Computed values

Task: estimate the rVV10 result for a sheet of HPbOI (C2/m) (2 layers).
Answer: EA 3.82 eV

Q: What does LDA give for Br substituting for O (4-fold site) in Ba4Ta2O9 (P63/m) (1 in 18) (remark: doubtful: it includes the strain energy of another functional's geometry)?
A: The substitution energy is 3.42 eV.

Task: estimate the r2SCAN result for the Au(Ag) defect (site 3 of 4) in Ag₄Cu₅ (P3m1) (Au doping level: 6.25%).
Answer: lattice constant a 2.755 angstrom, unit-cell parameter c 19.52 angstrom, average of the 12 shortest interatomic distances from the doping site 2.732 angstrom and ΔV/V (per-atom volumes) 0.148 %

Q: What does PBEsol give for Zr₂Zn₃ (Cmcm)?
A: The calculated bandgap is 0.00 eV.

Q: What does HSE06 give for the (10-10) face of Mg₂NiSi (P6₃/mmc) (film thickness 10.6 Å)?
A: The calculated bandgap is 0.00 eV.

Q: What does r²SCAN+rVV10 give for the Sn(Bi) defect in BiCrS₃ (P-1) (1/6 substitution)?
A: The substitution energy is -0.18 eV.

Q: What does HSE06 give for the (001) face of Hf₂ZrCN₂ (Immm) (film thickness 9.7 Å)?
A: The calculated bandgap is 0.00 eV.

Task: estimate the PBEsol result for Mg₂Y (I4₁/amd).
Answer: near-Fermi-level density of states (DOS, window half-width ≈ 0.4 eV) 0.988 states/eV per atom

Q: What does BEEF-vdW give for the (110) face of MoRhPt (I4mm) (film thickness 3.9 Å)?
A: The calculated bandgap is 0.00 eV.

Task: estimate the LDA result for a sheet of Au2BrI (P42cm) (1 layer) (remark: doubtful).
Answer: E_vac − E_VBM 4.98 eV

Task: estimate the LDA result for ordered Ba₀.₂₅Sr₀.₇₅O₂ (Fmmm) (remark: doubtful: it includes the strain energy of another functional's geometry).
Answer: E_form -2.33 eV atom⁻¹

Task: estimate the HISS+SOC result for a (010) slab of LaYIrGa (thickness ≈ 10 Å, indices referred to the ordered cell, Sn substituted for the outermost Ga).
Answer: near-Fermi-level density of states (DOS, window half-width ≈ 0.2 eV) 0.498 states/eV per atom

Q: What does LDA give for a nanosheet of ZrTeS₄ (P2/m) (2-layer) (remark: doubtful)?
A: The hole eff. mass (directional harmonic avg.) is 0.150 m0.

Task: estimate the HISS result for W₄Mn (I4/m).
Answer: near-Fermi-level density of states (DOS, window half-width ≈ 0.2 eV) 0.475 states/eV per atom, electron spin polarization in an energy window around EF -3.58 % and max. atomic spin moment ms 3.874 Bohr magnetons

Task: estimate the r2SCAN result for a neutral Al vacancy in Hf2IrAl3 (P63/mmc) (36-atom cell).
Answer: average nearest-neighbor outward relaxation at the defect site -0.071 angstrom and largest host-atom relaxation distance 0.153 angstrom

Q: What does HSE06 give for the Hf(Nb) defect (6-fold site) in Ba₂Nb₂O₇ (Cmc2₁) (1/8 substitution) (remark: doubtful: two programs disagree under PBEsol)?
A: The substitution energy is 1.00 eV.

Q: What does PET-OMAD-S (machine-learned potential) give for the (001) face of Pd₄Ag₅ (I4/mmm) (film thickness 4.0 Å)?
A: The E_surf is 1.41 J/m^2.

Task: estimate the HSE06 result for the (10-10) face of Pd₇Cu₄Ga (P-3m1) (film thickness 7.3 Å) (remark: doubtful: it includes the strain energy of another functional's geometry).
Answer: E_surf 1.46 J/m^2

Task: estimate the BEEF-vdW result for YRhPt (Imma).
Answer: near-Fermi-level density of states (DOS, window half-width ≈ 0.4 eV) 0.752 states/eV per atom

Task: estimate the r2SCAN result for V₃WAl₂C₂ (P3m1).
Answer: near-Fermi-level density of states (DOS, window half-width ≈ 0.2 eV) 0.540 states/eV per atom

Task: estimate the r2SCAN result for CoPt3Ni2Cu2Al8 (I4mm).
Answer: atomic volume 13.1 Å³ per atom

Q: What does r2SCAN give for a (110) slab of Ir₂Co (roughly 9 Å in thickness, a {100} face of the cubic parent, outermost cobalt substituted with iron)?
A: The net magnetization is 0.80 μB/atom.

Q: What does PBEsol+DMFT give for the Ni(Cr) defect in Cr₂InTe₄ (I4₁/amd) (1/8 substitution)?
A: The largest screened d-shell local moment in the paramagnetic phase is 3.543 Bohr magnetons and the largest instantaneous d-shell magnetic moment is 3.733 Bohr magnetons.

Q: What does TM give for the Lu(La) defect in LaGa₂Al₂ (I4/mmm) (1/9 substitution)?
A: The near-Fermi-level density of states (DOS, window half-width ≈ 0.4 eV) is 0.440 states/eV per atom.

Q: What does r2SCAN give for Ca substituting for Sr (14-fold site) in Sr3Pd (Cmcm) (1 in 18)?
A: The lattice constant a is 4.261 angstrom, the unit-cell parameter b is 14.09 angstrom, the unit-cell parameter c is 10.44 angstrom, the average of the 2 shortest interatomic distances from the doping site is 2.943 angstrom and the ΔV/V (per-atom volumes) is -1.047 %.

Q: What does PBEsol+DMFT give for ScRh₂Si (I4/mmm)?
A: The largest screened d-shell local moment in the paramagnetic phase is 0.036 Bohr magnetons, the largest instantaneous d-shell magnetic moment is 1.183 Bohr magnetons and the QP mass enhancement is 1.063.

Q: What does PBEsol give for Hf substituting for U in UTl3 (Pm-3m) (1 in 8)?
A: The lattice constant a is 4.640 angstrom, the average of the 12 shortest interatomic distances from the doping site is 3.253 angstrom and the ΔV/V (per-atom volumes) is -0.995 %.

Task: estimate the LDA result for Sn3AsTe2 (I4/mmm).
Answer: atomic volume 27.8 Å³ per atom

Task: estimate the r²SCAN+D3(BJ)-ATM result for the (010) face of dimolybdenum carbide (Mo₂C) (Pnnm) (film thickness 10.4 Å).
Answer: near-Fermi-level density of states (DOS, window half-width ≈ 0.2 eV) 0.608 states/eV per atom

Task: estimate the r2SCAN result for Mn₂Fe₅Co (P3m1).
Answer: E_form 0.56 eV atom⁻¹

Q: What does LDA+SOC give for SiSe2 (P-4m2) (remark: doubtful: differences from other cells or methods may come from unequal k-meshes, smearings or other settings)?
A: The electron band mass is 0.20 m0.

Task: estimate the PBEsol+DMFT result for the (100) face of ZrPd₃ (I4/mmm) (film thickness 4.0 Å).
Answer: largest screened d-shell local moment in the paramagnetic phase 0.016 Bohr magnetons, largest instantaneous d-shell magnetic moment 0.746 Bohr magnetons and QP mass enhancement 1.015